First-principles data

Co1 Ge1 Ni1 O4 (space group Imma, no. 74) was studied in r2SCAN+U, where its nearest neighbours (Ge–O) equals 1.78 Å, its nearest neighbours (Ni–O) equals 2.07 Å and its nearest neighbours (Co–O) equals 2.09 Å. Sc3Zn2Sn (space group Cmmm) was studied in r2SCAN, where its unscreened plasma energy of free electrons equals 3.12 eV, its least unscreened plasma energy over polarisations equals 2.23 eV, its lowest plasmon equals 13.77 eV, its plasmonic quality −ε1/ε2 at 633 nm equals 0.02, its sunlight absorbed by an opaque piece equals 46 % and its daylight through a 10 nm film equals 24 %. Am3Si2B6O16 (space group P-1) was studied in r2SCAN, where its net moment equals 0.78 μB per atom. Within r2SCAN+rVV10, Br2 Se2 U1 (space group C2/m, no. 12) is found to have a mean electron mass of 12.00 electron masses.